| Crystal | Symmetry | Case | Theory | Remark | Result | measured |
|---|---|---|---|---|---|---|
| rhombohedral ZnAl2Se4 (zinc aluminum selenide) | R-3m, No. 166 | - | r2SCAN+rVV10 | - | hole effective mass (harmonic mean over directions) 0.682 m_e | - |
| tetragonal Fe2 Mn4 Ni3 Pt1 | P4mm, No. 99 | - | rMS-RPBEl | doubtful: it includes the strain energy of another functional's geometry | formation energy per atom 0.0 eV per atom | - |
| triclinic Co1 Ga2 S1 Se3 | P1, No. 1 | - | GGA-PBEsol | not the ground state | formation energy per atom -0.4 eV per atom | - |
| Ta2Nb2CN3 | Cm | -3% uniaxial strain along [100] | r²SCAN | - | length of lattice vector a 11.86 Å; cell parameter along the b axis 3.016 Å; c-axis length 5.185 Å; theoretical density 11.79 g/cm3; avg. NN distance rNN 2.163 Å; shortest Ta–neighbor distance in the first coordination shell 2.149 Å | - |
| monoclinic Eu1 In2 Ni2 | C2/m, No. 12 | - | GGA-PBEsol | - | speed of sound (longitudinal, polycrystalline) 3.715 km s⁻¹; speed of sound (shear waves, polycrystal) 1.875 km s⁻¹; Debye characteristic temperature from elastic data 231.6 K | - |
| β-plumbous oxide | - | +0.8% uniaxial strain along [001] | LDA | - | computed bandgap 2.0 eV | unstrained PbO (massicot, Pbcm): band gap 2.8 eV |
| cubic Fe1 Ga1 Mn6 N2 | Fm-3m, No. 225 | - | MACE-MPA-0 (machine-learned potential) | without LO-TO splitting | ω_max(Γ) 548 1/cm | - |
| hexagonal Al2 B6 Zn1 | P6/mmm, No. 191 | on the lattice of MgAl2B6 | SCAN | - | computed bandgap 0.0 eV | - |